[MACE-MPA-0 (machine-learned potential)] Fe1 Ni1 Pt2 (P4/mmm), uniaxial strain ε = -2.25% along [001]: V/N = 13.7 Å3/atom
[PET-OMat-S (machine-learned potential)] Cd3 Rh4 Ti1 (P4/mmm): V/N = 16.3 Å3/atom
[HSE06 hybrid DFT] Ca4 Se1 Te3 (R3m): V/N = 42.2 Å3/atom
[r2SCAN meta-GGA] rock-salt ZnO (Fm-3m): relative permittivity ε_r (electronic contribution, averaged over directions) = 4.766, n_avg (long-wavelength limit, mean over directions) = 2.183, signed birefringence (n_ε − n_ω) = 0.000 [lab value: ZnO (P63mc): electronic permittivity 3.7 (optical frequencies), refractive index 2.1 (at 525 nm, approximate, for 500-550 nm); ZnO (zincite, P63mc): size of the birefringence 0.016 (at 589 nm, uniaxial positive)]
[DFT-LDA] GeSn5C2 (P3m1): V/N = 21.4 Å3/atom
[MS2] NaAg3ZrS4 (P-43m): V/N = 25.0 Å3/atom
[HISS] Ga1 Hf1 Rh1 Ru1 (F-43m): lowest ω_opt(Γ) (< 0 if imaginary) = 183.4 cm^-1
[HSE06 hybrid DFT] Ag1 Cu1 Ge1 Hg1 S3 Te1 (P1): V/N = 23.6 Å3/atom